Calculated properties

r2SCAN gives the F–vacancy complex (FO–VSi) in α-quartz SiO$_2$ (charge state +1) (remark: such values missed their lab check; an unsure alignment; the frozen core may make Si's shifts 10 to 20% too large) an initial-state Si 2p core-level shift ΔE$_B$ with respect to the perfect crystal for the atom at 3.0 Å from the defect centre of 1.73 eV, an initial-state Si 2p core-level shift ΔE$_B$ with respect to the perfect crystal for the atom at 3.4 Å from the defect centre of 0.60 eV, an initial-state Si 2p core-level shift ΔE$_B$ with respect to the perfect crystal for the atom at 3.7 Å from the defect centre of 0.58 eV, an initial-state Si 2p core-level shift ΔE$_B$ with respect to the perfect crystal for the atom at 4.4 Å from the defect centre of 0.60 eV, an initial-state Si 2p core-level shift ΔE$_B$ with respect to the perfect crystal for the atom at 5.8 Å from the defect centre of 1.64 eV and an initial-state Si 2p core-level shift ΔE$_B$ with respect to the perfect crystal for the atom at 5.9 Å from the defect centre of 1.59 eV.
r2SCAN gives the N–F complex ($\mathrm{N_{Si}}$–$\mathrm{F_{i}}$) in Si (charge state 0) (remark: such values missed their lab check; one k-point can split like atoms by about 0.3 eV; the frozen core may make Si's shifts 10 to 20% too large) an initial-state chemical shift of the silicon 2p binding energy, referenced to the perfect lattice, for the atom with the higher value of 2 distinct kinds lying 3.9 Å from the centre of the defect of -0.10 eV, a Si 2p ΔBE (initial state, defective minus perfect crystal, 3-atom average at 4.0 Å from the defect center) of -0.20 eV, an initial-state Si 2p core-level shift ΔE$_B$ with respect to the perfect crystal for the atom at 4.1 Å from the defect centre of -0.19 eV and an initial-state Si 2p core-level shift ΔE$_B$ with respect to the perfect crystal for the atom at 4.3 Å from the defect centre of 0.04 eV.
r2SCAN gives a Ge dopant on a N site (GeN) in β-Si$_3$N$_4$ (No. 176) (net charge -1, at the N lattice position having 3 Si atoms 1.73 to 1.74 Å away) (remark: such values missed their lab check; the frozen core may make Si's shifts 10 to 20% too large) an initial-state Si 2p core-level shift ΔE$_B$ with respect to the perfect crystal for the atom at 1.9 Å from the defect centre of -1.38 eV, an initial-state Si 2p BE shift vs. pristine bulk (one atom at 2.0 Å from the defect center, lower-valued of 2 distinct environments there) of -1.38 eV, an initial-state chemical shift of the silicon 2p binding energy, referenced to the perfect lattice, for the atom with the higher value of 2 distinct kinds lying 2.0 Å from the centre of the defect of -1.19 eV, an initial-state Si 2p core-level shift ΔE$_B$ with respect to the perfect crystal for the atom at 3.0 Å from the defect centre of -0.33 eV, an initial-state Si 2p core-level shift ΔE$_B$ with respect to the perfect crystal for the atom at 3.6 Å from the defect centre of -0.27 eV and an initial-state Si 2p core-level shift ΔE$_B$ with respect to the perfect crystal for the atom at 4.3 Å from the defect centre of -0.64 eV.
r2SCAN predicts that a native Si interstitial ($\mathrm{Si_{i}}$) in 4H-SiC (No. 186) (4H, q = +4) (remark: such values missed their lab check; the frozen core may make Si's shifts 10 to 20% too large) has an initial-state Si 2p core-level shift ΔE$_B$ with respect to the perfect crystal for the atom at 0.0 Å from the defect centre of 3.66 eV and a Si 2p ΔBE (initial state, defective minus perfect crystal, 6-atom average at 2.4 Å from the defect center) of 2.37 eV.